[r2SCAN ΔSCF on HSE06 geometries] HfO₂ on Al₂O₃ (both amorphous), O atom (bonded to 3 Al at 1.74 to 1.88 Å; 2.5 Å from the defect's centre; 2.0 Å into the amorphous Al2O3 from the interface) at an O vacancy (charge +2; 0.1 Å into the amorphous Al2O3 from the interface) in a stack (remark: atoms' shifts narrowly missed their lab check; one small model of the interface; includes a wider rearrangement of the stack; atoms move off their sites; a lower structure may be missing): O 1s core-level shift (CLS) referenced to the same atom in the defect-free cell = 0.45 eV